Calculated properties

| Crystal | System | Method | Remark | Energy (enthalpy) relative to Ab Bc stacking [meV per unit cell] | Spacing of the atomic planes bounding the van der Waals gap [Å] |
|---|---|---|---|---|---|
| parallel bilayer of BN midway between Ab Bc and Ab Ca stacking | 2 GPa out-of-plane compression, bottom-to-top site notation, anions capitalized | rev-vdW-DF2 | not checked against measurements; sensitive to the choice of valence shells | 6.67 | 3.165 |